* Pt₃Zn (#10), (001) slab: r2SCAN meta-GGA surface energy σ 1.24 J m-2